{"compound": "Ti2PdGe2", "space_group": "P4/mbm, #127", "method": "DFT (r2SCAN)", "N(E) within ~0.2 eV of EF [states/eV per atom]": 0.595}
{"compound": "(100) SnTe3 surface", "space_group": "P4/nmm, #129", "system": "4.4 Å film", "method": "PBEsol+D3", "remark": "doubtful", "N(E) within ~0.2 eV of EF [states/eV per atom]": 0.267}
{"compound": "(0001) RhRu4 surface", "space_group": "P-3m1, #164", "system": "21.3 Å film", "method": "DFT (r2SCAN)", "N(E) within ~0.2 eV of EF [states/eV per atom]": 1.067}
{"compound": "Ti4HfC2N3", "space_group": "I4mm, #107", "method": "DFT (PBEsol)", "N(E) within ~0.2 eV of EF [states/eV per atom]": 0.337, "VRH shear modulus G [GPa]": 199.2, "aggregate Young's modulus Y (VRH) [GPa]": 481.3, "elastic modulus C11 [GPa]": 539.5, "elastic modulus C12 [GPa]": 182.4, "elastic modulus C13 [GPa]": 115.9}
{"compound": "(10-10) RhIr2 surface", "space_group": "P-3m1, #164", "system": "9.3 Å film", "method": "r2SCAN+SOC", "N(E) within ~0.2 eV of EF [states/eV per atom]": 1.207}
{"compound": "(110) GaMn2Ge surface", "space_group": "I4mm, #107", "system": "3.8 Å film", "method": "DFT (PBEsol)", "remark": "doubtful", "N(E) within ~0.2 eV of EF [states/eV per atom]": 0.918, "spin polarization near the Fermi level [%]": 17.21, "largest single-site spin moment (m_max) [Bohr magnetons]": 2.359}
{"compound": "(100) Ta2ZrC surface", "space_group": "Cmmm, #65", "system": "4.8 Å film", "method": "DFT (PBEsol)", "N(E) within ~0.2 eV of EF [states/eV per atom]": 1.104}
{"compound": "In3Ir2Ti3", "space_group": "P-62m, #189", "method": "hybrid DFT (HSE06)", "N(E) within ~0.2 eV of EF [states/eV per atom]": 0.179}
{"compound": "(100) RhRu5Ta6 surface", "space_group": "C2/m, #12", "system": "18.7 Å film", "method": "DFT (r2SCAN)", "N(E) within ~0.2 eV of EF [states/eV per atom]": 0.747}
{"compound": "(11-20) Mo2V3 surface", "space_group": "R-3m, #166", "system": "8.5 Å film", "method": "hybrid DFT (HSE06)", "N(E) within ~0.2 eV of EF [states/eV per atom]": 0.786}
{"compound": "VTlF2", "space_group": "R-3m", "system": "(11-20) surface, 6.5 Å film", "method": "DFT (PBEsol)", "N(E) within ~0.2 eV of EF [states/eV per atom]": 0.429, "spin polarization near the Fermi level [%]": 44.96, "largest single-site spin moment (m_max) [Bohr magnetons]": 2.256}
{"compound": "CrAl3", "space_group": "P63/mmc", "method": "DFT (r2SCAN)", "N(E) within ~0.2 eV of EF [states/eV per atom]": 0.307, "spin polarization near the Fermi level [%]": -9.11, "largest single-site spin moment (m_max) [Bohr magnetons]": 3.172}